a shorted metal/ferroelectric/metal capacitor with a tetragonal BaTiO₃ (001) film (space group P4mm) between a SrO-ended SrRuO₃(001) bottom contact and an Au(001) top contact (17 cation planes thick, ending in TiO2, cubic perovskite SrRuO3 and fcc Au strained to fit the film, abrupt single-domain model, polarized away from the top interface, at the interface that the polarization points toward) was studied in r2SCAN+rVV10 (remark: not checked against measurements), where its Ti(film)–Sr(electrode) contacts per unit interface area equals 25.4 per nm², its minimum d(Ti–Sr) across the interface (film Ti, electrode Sr) equals 3.41 angstrom, its average Ti(film)–Sr(electrode) contact distance equals 3.41 angstrom, its Ba(film)–Sr(electrode) contacts per unit interface area equals 6.4 per nm², its minimum d(Ba–Sr) across the interface (film Ba, electrode Sr) equals 3.99 angstrom and its average Ba(film)–Sr(electrode) contact distance equals 3.99 angstrom.